First-principles data

According to DFT (PBE), Si8 Ta1 Ti1 Zr2 in #8 has a mean atomic volume of 15.7 A^3/atom.
At the DFT (r2SCAN) level, SrCaAl4Si4 in P2/m shows a N(E) within ~0.4 eV of EF of 0.093 states/eV per atom.
At the DFT (PBE) level, a W-for-Ta substitution (site 2 of 3) in Si4 Ta3 V1 in #25 (16.7% W doping) shows a N(E) within ~0.4 eV of EF of 0.467 states/eV per atom.
According to DFT-LDA, a (001)-oriented surface of Hf1 O1 S1 in #198 (11.3 Å thick film) has an E_surf of 1.93 J/m2.